r²SCAN+rVV10 run on polar orthorhombic HfO2 (space group 29) with cation-site Sc at 6.25% and compensating O vacancies on 1.56% of the O sublattice, in-plane lattice fixed to the polar phase's (111) plane at +2% biaxial strain, most stable orientation of this phase, one Hf30Sc2O63 special quasirandom structure (remark: not checked against measurements) finished: energy relative to the polar orthorhombic Pca2_1 film = 0.0 meV per formula unit
HSE06 on r²SCAN+rVV10 geometries run on antipolar orthorhombic (Pbca) Hf0.5Zr0.5O2 doped with 3.12 cat.% Sr, charge-compensated by oxygen vacancies on 1.56% of the O sites, in-plane lattice fixed to the polar phase's (111) plane at +2% biaxial strain, most stable orientation of this phase, one Zr16Hf15SrO63 special quasirandom structure (remark: not checked against measurements) finished: energy relative to the polar orthorhombic Pca2_1 film = -2.2 meV per formula unit
DFT-PBEsol run on P21/c monoclinic phase of HfO2 with Sc dopants at 12.5% of cation sites and charge-neutralizing O vacancies at 3.12% of sites, in-plane lattice fixed to the polar phase's (001) plane at 0% biaxial strain, most stable orientation of this phase, one Hf28Sc4O62 special quasirandom structure (remark: not checked against measurements) finished: energy relative to the polar orthorhombic Pca2_1 film = -48.4 meV per formula unit
DFT-PBEsol run on t-ZrO2 (P42/nmc) with 3.12% N on the anion sites and 1.56% compensating O vacancies (per O site), Zr32O61N2 supercell in its lowest-energy orientation, clamped to the 0% biaxially strained (111) plane of the polar phase (remark: the same calculation in r2SCAN+rVV10 missed its lab check) finished: energy relative to the polar orthorhombic Pca2_1 film = 12.6 meV per formula unit
r²SCAN+rVV10 run on polar orthorhombic Hf0.5Zr0.5O2 (space group 29) with cation-site Ba at 3.12% and compensating O vacancies on 1.56% of the O sublattice, in-plane lattice fixed to the polar phase's (111) plane at +2% biaxial strain, most stable orientation of this phase, one Zr16Hf15BaO63 special quasirandom structure (remark: not checked against measurements) finished: energy relative to the polar orthorhombic Pca2_1 film = 0.0 meV per formula unit
r²SCAN+rVV10 run on polar orthorhombic (Pca21) ZrO2, clamped to the polar phase's (101) plane at -2% biaxial strain, in its own lowest orientation (remark: not checked against measurements) finished: energy relative to the polar orthorhombic Pca2_1 film = 0.0 meV per formula unit